Computed values

r2SCAN + transition-state theory gives interstitial H in amorphous InGaZnO4 (mean over samples) (remark: a learned potential made the glass; the activation energy is too high, to judge by measurements) a log10 of the defect diffusion coefficient in cm²/s for charge state +1 at 100 °C of -18.2, a log10 of the defect diffusion coefficient in cm²/s for charge state +1 at 200 °C of -14.7, a log10 of the defect diffusion coefficient in cm²/s for charge state +1 at 300 °C of -12.4 and a log10 of the defect diffusion coefficient in cm²/s for charge state +1 at 400 °C of -10.8.